When the formation of Rh(CH2CHCH2)(NH2)2(CO) from Rh(CH2CHCH2)(CO) and N2H4 by gas-phase oxidative addition is calculated with ωB97X-D3(BJ) (remark: a species has a lower, rearranged form), the d(N–N) of the cleaved bond in the product is 2.70 Å, the N–N Mayer bond order in the product (cleaved bond) is 0.02, the rhodium–nitrogen separation, shorter new bond in the product is 1.90 Å, the product Rh-N Mayer bond order, shorter of the new bonds is 0.97, the r(Rh–N) of the longer newly formed bond in the product is 2.04 Å and the MBO(Rh-N), longer new bond, product is 0.77.
We ran ωB97X-D3(BJ) on the formation of PtH(CH3)2F from Pt(CH3)2 and HF by gas-phase oxidative addition and found that its q_Hirshfeld(Pt) in the product is 0.47 e.
When the Langmuir–Hinshelwood step Ni(tmeda)Cl2* + AlCl3* → Ni(tmeda)Cl* + AlCl4* on Al-terminated Ni2Al3(10-11) (tmeda: tetramethylethylenediamine) is calculated with RPBE//rev-vdW-DF2 (remark: the path may rise further; a much lower path may exist; only an estimate, as no saddle converged), the ETS − EIS, with the reactants adsorbed separately as the initial state is 1.84 eV.
When the etch reaction CoF2(s) + Hhfac(g) → CoF(hfac)(g) + HF(g) of bulk CoF2 crystal [P42/mnm] is calculated with RPBE//r2SCAN+rVV10 (remark: only r2SCAN+rVV10 has a lab check's verdict), the total reaction energy per atom removed is 0.89 eV.
We ran PBEsol ΔSCF on r2SCAN+rVV10 geometries on a Si atom (in I3Si; bonded to 3 I, and to O of the surface) of reacted SiI4 (split into I3Si (on Hf and O) and I (on Hf)) on hydroxylated (-111) face of monoclinic-phase HfO2 bearing 2.3 terminal and 2.3 bridging OH groups per square nanometer (adsorbed at an areal density of 0.76/nm²) (remark: not checked against measurements; other products may be lower) and found that its Si 2p3/2 CLS relative to Si coordinated to 4 I in an isolated SiI4 molecule is -1.07 eV.
When C on O's site in hexagonal La2O3 [P-3m1] (charge 0, spin 1, on the O site with 6 La at a mean 2.73 Å, about C2h symmetry, nucleus: La with 6 O at 2.34 to 2.74 Å and 1 C at 2.80 Å, 2.8 Å from the atom with the most spin, mean of 2 alike) is calculated with PBEsol on HSE06 geometries, the Voronoi spin population of the atom is 0.024 electrons.
When outward diffusion of O at the TiN(100) surface (O areal density 1.4 nm⁻², from the energetically preferred site 2.15–4.3 Å below the surface to that in the top 2.15 Å) is calculated with rev-vdW-DF2 (remark: not checked against measurements), the overall electronic energy barrier (w/o ZPVE) is 1.97 eV, the shift in activation energy due to zero-point vibrations is -0.03 eV and the pre-exponential factor at 300 °C is 8.9e+12 s⁻¹.
We ran DFT-r2SCAN on an O atom (bonded to 3 In and 1 Ga; 2.74 Å from the defect) at an O vacancy (charge 0; the missing O was bonded to 2 In and 2 Ga; nearest metals Ga at 1.5 Å, In at 1.8 Å, In at 2.2 Å, Ga at 2.5 Å and Ga at 3.7 Å) in amorphous indium gallium oxide with an atomic In:Ga ratio of 1:2 (remark: such values missed their lab check; a learned potential made the glass) and found that its C_Q(¹⁷O) is 4.05 MHz and its EFG tensor asymmetry is 0.41.
When the surface reaction SiH4_ads → SiH3_ads + H_ads on Ru(10-15) with 5.9 × 10¹⁴ cm⁻² of preadsorbed Si (A = 1.35 nm²) is calculated with r2SCAN+rVV10//rev-vdW-DF2 (remark: not checked against measurements; it may split as it lands), the reaction energy for separately adsorbed reactants and products is -1.25 eV.
We ran HSE06 + one-dimensional multiphonon theory on Sc substituting for Ti (Sc_Ti) in anatase TiO2 [I4_1/amd, tetragonal] (total magnetic moment 1 μB for q = 0 and 0 μB for q = -1) (remark: the same atoms are lower as another defect; the host also self-traps holes; from an extrapolated curve; near or past the s-wave limit, so it only shows fast capture; such values missed their lab check badly, and real capture can be far faster) and found that its hole-capture cross section of the -1 charge state at 300 K, direct multiphonon process is 1.7e-14 cm², its hole-capture cross section of the -1 charge state at 150 K, direct multiphonon process is 2.8e-14 cm², its hole-capture cross section of the -1 charge state at 450 K, direct multiphonon process is 1.3e-14 cm², its nonradiative hole capture coefficient at 300 K, direct multiphonon emission, for a centre initially in charge state -1 is 1.6e-07 cm³/s and its Ea(σp) near 300 K, q = -1 before capture is -0.02 eV.
When a pair made of Ga substituting for Al and N substituting for O (Ga_Al–N_O) in θ-Al2O3 (charge -1, at a 4-fold site of O, Cs symmetry, atom: the defect's N, with 1 Ga and 3 Al as neighbours) is calculated with PBEsol at r2SCAN's lattice, the Einstein wavenumber ν̃_E in the stiffest direction with the remaining atoms held fixed is 854 1/cm.
We ran HSE06-D3(BJ)//r2SCAN+rVV10 with a CCSD(T) cluster correction on the etch step (*O)2SiF2 + ClF3(g) → (*O)SiF3 + *OClF2 (ClF3 breaking the Si-O back bond) on SiO2 (amorphous, F coverage 4.1 nm⁻²) (fourfold-coordinated Si, initially 1.56/1.58 Å from its F neighbors and 1.60/1.61 Å from its O neighbors, 1.61 Å bond dissociates, 1.45 nm² simulation cell) (remark: not checked against measurements; one patch of a glass that a learned potential made; one site of one small amorphous model; the surface is metastable, as it has a lower form) and found that its pre-reaction adsorption energy (negative = favorable) is -0.38 eV and its product energy relative to the separated reactants is -0.18 eV.
We ran DFT-r2SCAN on a pair made of Na substituting for Zn and a Zn vacancy (Na_Zn–V_Zn) in zincblende ZnS [F-43m, cubic] (lowest-energy configuration for each charge state) (remark: not checked against measurements) and found that its lowest principal elastic dipole moment at charge -1 and EF = Ev (positive sign: defect expands the lattice) is -6.0 eV, its median eigenvalue of Pij for q = -1 and EF = Ev (positive = lattice expansion) is 4.4 eV and its largest elastic dipole eigenvalue at charge -1, Fermi energy at the valence-band maximum (positive if the lattice expands) is 6.2 eV.
We ran LAK on r2SCAN geometries on InAlP2 in the P-4m2 structure with 12.5% C occupancy of the Al sublattice (1.4×10²¹ cm⁻³) (ordered alloy host, neutral dopants in a periodic supercell, lattice fixed at undoped r2SCAN values, Cs site, without spin-orbit coupling) (remark: not checked against measurements; another form is close in energy, and other methods may prefer it; the valence band edge is ill-defined) and found that its calculated mean energy of the lowest minority-spin impurity band in the gap above the valence band edge is 0.09 eV, its calculated EIB,bottom − EV for the lowest minority-spin impurity band in the gap is -0.14 eV, its calculated EIB,top − E_VBM for the lowest minority-spin in-gap impurity band is 0.38 eV, its occupancy of the lowest minority-spin impurity band in the band gap is 100 %, its share on C of the lowest minority-spin impurity band in the gap is 1 % and its fraction of the lowest minority-spin in-gap impurity band localized on the neighbors of C is 48 %.
We ran LAK on r2SCAN geometries on a Ga atom (bonded to 4 O; 3.93 Å from the defect) at two interstitial H from a split H2 (charge 0; as one H on metal and a hydroxyl; the metals nearest to either H are Zn at 1.7 Å, Zn at 1.7 Å, Zn at 2.3 Å, Ga at 2.4 Å and Ga at 2.6 Å) in low-density a-InGaZnO4 model with ρ = 5.53 g·cm⁻³ (remark: such values missed their lab check; a learned potential made the glass) and found that its NQCC C_Q for Ga-71 is 19.2 MHz.
We ran DFT-HSE06 on Y on Zr's site next to Y on Zr's site in monoclinic ZrO2 [P21/c] (charge -1, spin 1/2, about C1 symmetry, nucleus: Y with 7 O at 2.18 to 2.34 Å, part of the defect, 2.34 Å from the atom with the most spin) (remark: this charge is never the stable one; the isotropic part lacks core polarization) and found that its smallest-magnitude principal value of the ⁸⁹Y hyperfine tensor is 4.14 MHz, its intermediate-magnitude principal value of the ⁸⁹Y hyperfine tensor is 4.28 MHz and its largest-magnitude principal component of A(⁸⁹Y) is 4.61 MHz.